Computed values

hexagonal Zr(10-10) grown on orthorhombic CdP2(100) | r2SCAN+rVV10 | shortest distance across the interface 2.48 Å | interface dipole 0.0165 eV
P63/mmc Zr2InN(0001) on R-3c Ga2O3(0001) | r2SCAN+rVV10 | shortest distance across the interface 2.10 Å | interface dipole 0.691 eV
rhombohedral NaInS2(10-14)/hexagonal WSe2(0001) heterointerface | r2SCAN+rVV10 with HSE06 band edges | valence band offset of NaInS2 with respect to WSe2 -0.874 eV | conduction band offset of NaInS2 with respect to WSe2 0.515 eV
tetragonal MoB(001) grown on NaCl-type ThP(100) | r2SCAN+rVV10 | ideal work of separation (W_sep) 2.30 J/m^2 | shortest distance across the interface 2.08 Å | contact potential Vc 1.84 eV
chalcopyrite zinc silicon arsenide(110) surface | r2SCAN+rVV10 | E_surf 0.91 J/m^2
high-temperature hexagonal BaAl2O4(0001) grown on hexagonal K3Bi(0001) | r2SCAN+rVV10 | ideal work of separation (W_sep) 0.870 J/m^2 | shortest distance across the interface 2.54 Å | interface dipole 1.42 eV
orthorhombic LaAsTe(101) grown on monoclinic BaBiO3(010) | r2SCAN+rVV10 | ideal work of separation (W_sep) 1.25 J/m^2 | shortest distance across the interface 1.96 Å | interface dipole -0.883 eV
RbFe2Te3 (Cmcm), (130) surface | r²SCAN | E_surf 0.13 J/m^2